HSE06 gives a (110)-oriented surface of Co4NiAl5 intermetallic [P4/mmm, tetragonal] (8.0 Å film) a work function of 4.69 eV.
r2SCAN+SOC gives a (100)-oriented surface of TaNb2Ru5 intermetallic [Pbam, orthorhombic] (13.5 Å film) a work function of 4.15 eV.
HSE06 predicts that a slab model of the (100) surface of ytterbium gold silicide (YbAu2Si2) (about 11 Å thick) has a work function of 4.46 eV.
r2SCAN gives a (100) film of V3C (about 8 Å thick, with W for the outermost V) a work function of 4.78 eV.
r2SCAN predicts that a neutral Nb-on-Mo antisite (next to 6 Se) in a sheet of NbMo2SSe5 (27-atom cell) (remark: doubtful) has a work function of 5.62 eV.
HSE12s gives a (010)-oriented Al2 Cu1 Ga1 Ir2 Ti3 surface [Amm2, orthorhombic] (6.2 Å film) a work function of 4.59 eV.
r2SCAN+SOC predicts that a (110)-oriented surface of HfIrCuAl intermetallic [F-43m, cubic] (8.8 Å film) has a work function of 4.18 eV.
LDA predicts that a (101)-oriented surface of zirconium copper arsenide (Zr4CuAs) [P4/mcc, tetragonal] (6.2 Å film) has a work function of 3.34 eV.